Ag5Sn (Amm2, #38)
functional: PET-MAD-S 1.6 (machine-learned potential)
lowest optical phonon at the zone centre (negative if imaginary): 46.42 cm⁻¹

Ba4SnGeBi4 (Cm, #8), +1.2% equibiaxial strain in (010)
functional: optPBE-vdW
energy relative to the unstrained cell: 1.394 meV/atom
mean in-plane stress, positive in tension: 0.530 GPa